{"formula": "orthorhombic Y2TiO5", "sg": "Pnma", "xc": "r2SCANh", "calculated smallest valence-to-conduction band separation at the same k-point [eV]": 5.01, "calculated band gap in the presence of spin-orbit coupling [eV]": 4.86, "mass per unit volume [g/cm^3]": 4.76, "E_hull (compound itself excluded from the hull) [meV atom⁻¹]": -21}
{"formula": "LiScSe2 (lithium scandium selenide)", "sg": "I-42d", "xc": "HSE", "calculated smallest valence-to-conduction band separation at the same k-point [eV]": 3.64}